Simulation summary

Calculations on InxGa1−xAs (x = 0.5)/InP, pseudomorphic on InP(001) with HSE06 + spin-orbit coupling yield an electron barrier from the first layer into the second of 0.292 eV, a hole barrier from the first layer into the second of 0.440 eV, a computed first layer's gap of 0.652 eV and a computed second layer's gap of 1.384 eV.

Calculations on In0.1875Al0.8125As0.6875P0.3125/GaAs, pseudomorphic on GaAs(001) with HSE06 + spin-orbit coupling yield an electron barrier from the first layer into the second of -0.100 eV, a hole barrier from the first layer into the second of -0.572 eV, a computed first layer's gap of 1.976 eV and a computed second layer's gap of 1.304 eV.

With HSE06 + spin-orbit coupling, we obtain for In0.1875Al0.8125Sb/InAs on InAs(001) an electron barrier from the first layer into the second of -1.347 eV, a hole barrier from the first layer into the second of 0.376 eV, a computed first layer's gap of 1.271 eV and a computed second layer's gap of 0.300 eV.

Calculations on Al0.875Ga0.125As0.1875P0.8125/In0.0625Al0.9375As0.375P0.625, pseudomorphic on GaP(110) with HSE06 + spin-orbit coupling yield an electron barrier from the first layer into the second of -0.084 eV, a hole barrier from the first layer into the second of -0.208 eV, a computed first layer's gap of 1.999 eV and a computed second layer's gap of 1.707 eV.

Calculations on MgS/Ge, pseudomorphic on Ge(110) with HSE06 + spin-orbit coupling (remark: this method failed a lab check: barrier for electrons) yield an electron barrier from the first layer into the second of -0.502 eV.

With a dielectric-dependent hybrid + spin-orbit coupling, we obtain for β-(AlxGa1−x)2O3 (x = 0.375)/β-Al1.25In0.25Ga0.5O3, pseudomorphic on β-Al0.75Ga1.25O3(−201) an electron barrier from the first layer into the second of 0.154 eV, a computed first layer's gap of 5.946 eV and a computed second layer's gap of 6.052 eV.

With HSE06 + spin-orbit coupling, we obtain for AlxGa1−xSb (x = 0.6875)/InxGa1−xSb (x = 0.125), pseudomorphic on In0.3125Ga0.6875Sb(001) an electron barrier from the first layer into the second of -0.646 eV, a hole barrier from the first layer into the second of -0.319 eV, a computed first layer's gap of 1.215 eV and a computed second layer's gap of 0.250 eV.

Calculations on Al0.5625Ga0.4375As0.625P0.375/Ge on Ge(110) with HSE06 + spin-orbit coupling (remark: this method failed a lab check: barrier for electrons) yield an electron barrier from the first layer into the second of -0.185 eV.

With HSE06 + spin-orbit coupling, we obtain for AlAs/Al0.4375Ga0.5625As on GaAs(001) an electron barrier from the first layer into the second of 0.278 eV, a hole barrier from the first layer into the second of -0.334 eV, a computed first layer's gap of 1.971 eV and a computed second layer's gap of 1.916 eV.

With HSE06 + spin-orbit coupling, we obtain for InAs0.8125P0.1875/InAs0.9375P0.0625 on InP0.8125Sb0.1875(001) an electron barrier from the first layer into the second of -0.058 eV, a hole barrier from the first layer into the second of -0.064 eV, a computed first layer's gap of 0.493 eV and a computed second layer's gap of 0.370 eV.

Calculations on Zn0.5Cd0.5S0.125Se0.125Te0.75/MgS1−xTex (x = 0.5625), pseudomorphic on GaSb(001) with HSE06 + spin-orbit coupling yield an electron barrier from the first layer into the second of 0.714 eV, a hole barrier from the first layer into the second of 0.722 eV, a computed first layer's gap of 1.457 eV and a computed second layer's gap of 2.893 eV.

With HSE06 + spin-orbit coupling, we obtain for GaSb/In0.8125Al0.1875As on AlP0.25Sb0.75(001) an electron barrier from the first layer into the second of -0.774 eV, a hole barrier from the first layer into the second of 0.812 eV, a computed first layer's gap of 0.684 eV and a computed second layer's gap of 0.722 eV.

Calculations on PbSnO3/LaxBi1−xScO3 (x = 0.5), pseudomorphic on La0.5Bi0.5ScO3(001) with a dielectric-dependent hybrid + spin-orbit coupling (remark: this method failed a lab check: barrier for electrons) yield an electron barrier from the first layer into the second of 0.936 eV.

With HSE06 + spin-orbit coupling, we obtain for Al0.4375Ga0.5625As0.5P0.5/In0.3125Ga0.6875P on GaAs(001) an electron barrier from the first layer into the second of 0.090 eV, a hole barrier from the first layer into the second of 0.007 eV, a computed first layer's gap of 1.863 eV and a computed second layer's gap of 1.960 eV.

Calculations on InAs/InAs0.625P0.375 on InAs(001) with HSE06 + spin-orbit coupling yield an electron barrier from the first layer into the second of 0.167 eV, a hole barrier from the first layer into the second of 0.091 eV, a computed first layer's gap of 0.300 eV and a computed second layer's gap of 0.558 eV.

Calculations on β-Ga2O3/β-(InxGa1−x)2O3 (x = 0.25), pseudomorphic on β-In0.25Ga1.75O3(−201) with a dielectric-dependent hybrid + spin-orbit coupling yield an electron barrier from the first layer into the second of -0.040 eV, a computed first layer's gap of 4.803 eV and a computed second layer's gap of 4.544 eV.

With HSE06 + spin-orbit coupling, we obtain for Al0.125Ga0.875As0.8125Sb0.1875/Cd0.0625Mg0.9375S0.6875Se0.3125, pseudomorphic on Ge(110) (remark: this method failed a lab check: barrier for electrons) an electron barrier from the first layer into the second of 0.171 eV.

With HSE06 + spin-orbit coupling, we obtain for In0.25Al0.0625Ga0.6875Sb/In0.1875Al0.75Ga0.0625Sb on InAs(001) an electron barrier from the first layer into the second of 0.431 eV, a hole barrier from the first layer into the second of 0.320 eV, a computed first layer's gap of 0.496 eV and a computed second layer's gap of 1.247 eV.

With HSE06 + spin-orbit coupling, we obtain for Al0.0625Ga0.9375As0.5P0.0625Sb0.4375/MgS0.0625Se0.9375 on InP(110) (remark: this method failed a lab check: barrier for electrons) an electron barrier from the first layer into the second of 0.437 eV.

With a dielectric-dependent hybrid + spin-orbit coupling, we obtain for KxAg1−xTaO3 (x = 0.5)/KNbO3, pseudomorphic on SrTiO3(001) (remark: this method failed a lab check: barrier for electrons) an electron barrier from the first layer into the second of -0.795 eV.

With a dielectric-dependent hybrid + spin-orbit coupling, we obtain for K0.5Ag0.5Nb0.75Sb0.25O3/NaNb0.5Sb0.5O3 on K0.5Ag0.5Nb0.75Sb0.25O3(001) (remark: this method failed a lab check: barrier for electrons) an electron barrier from the first layer into the second of 0.869 eV.

Calculations on AlAs/GaAs1−xSbx (x = 0.25), pseudomorphic on AlAs(001) with HSE06 + spin-orbit coupling yield an electron barrier from the first layer into the second of -0.087 eV, a hole barrier from the first layer into the second of -0.975 eV, a computed first layer's gap of 1.992 eV and a computed second layer's gap of 0.931 eV.

Calculations on GaSb/In0.375Al0.625As0.5Sb0.5, pseudomorphic on InAs(001) with HSE06 + spin-orbit coupling yield an electron barrier from the first layer into the second of 0.104 eV, a hole barrier from the first layer into the second of 0.512 eV, a computed first layer's gap of 0.610 eV and a computed second layer's gap of 1.226 eV.

Calculations on AgNbO3/La0.5Bi0.5ScO3 on AgNbO3(001) with a dielectric-dependent hybrid + spin-orbit coupling (remark: this method failed a lab check: barrier for electrons) yield an electron barrier from the first layer into the second of 1.621 eV.

With HSE06 + spin-orbit coupling, we obtain for GaAs/In0.25Al0.4375Ga0.3125As0.5P0.5 on GaAs(001) an electron barrier from the first layer into the second of 0.241 eV, a hole barrier from the first layer into the second of 0.445 eV, a computed first layer's gap of 1.304 eV and a computed second layer's gap of 1.990 eV.

With HSE06 + spin-orbit coupling, we obtain for In0.25Al0.75As0.625Sb0.375/AlAs1−xSbx (x = 0.75), pseudomorphic on AlAs0.25Sb0.75(110) an electron barrier from the first layer into the second of 0.265 eV, a hole barrier from the first layer into the second of -0.034 eV, a computed first layer's gap of 1.247 eV and a computed second layer's gap of 1.478 eV.

Calculations on InxAl1−xN (x = 0.3125)/AlxGa1−xN (x = 0.375), pseudomorphic on GaN(0001) with HSE06 + spin-orbit coupling yield an electron barrier from the first layer into the second of 0.627 eV, a computed first layer's gap of 2.908 eV and a computed second layer's gap of 3.881 eV.

With HSE06 + spin-orbit coupling, we obtain for InP1−xSbx (x = 0.375)/InxGa1−xAs (x = 0.75), pseudomorphic on InAs(001) an electron barrier from the first layer into the second of -0.431 eV, a hole barrier from the first layer into the second of 0.126 eV, a computed first layer's gap of 0.531 eV and a computed second layer's gap of 0.226 eV.

Calculations on KTaO3/PbHfxGe1−xO3 (x = 0.25), pseudomorphic on KTaO3(001) with a dielectric-dependent hybrid + spin-orbit coupling (remark: this method failed a lab check: barrier for electrons) yield an electron barrier from the first layer into the second of 0.021 eV.

With a dielectric-dependent hybrid + spin-orbit coupling, we obtain for KNbO3/LaAlxY1−xO3 (x = 0.5), pseudomorphic on SrTiO3(001) (remark: this method failed a lab check: barrier for electrons) an electron barrier from the first layer into the second of 3.767 eV.

Calculations on Si0.4375Ge0.5Sn0.0625/Si, pseudomorphic on Si0.75Ge0.25(001) with HSE06 + spin-orbit coupling yield an electron barrier from the first layer into the second of -0.315 eV, a hole barrier from the first layer into the second of 0.613 eV, a computed first layer's gap of 0.663 eV and a computed second layer's gap of 0.961 eV.

With HSE06 + spin-orbit coupling, we obtain for HgxCd1−xTe (x = 0.25)/CdTe, pseudomorphic on CdTe(001) an electron barrier from the first layer into the second of 0.325 eV, a hole barrier from the first layer into the second of 0.136 eV, a computed first layer's gap of 0.805 eV and a computed second layer's gap of 1.266 eV.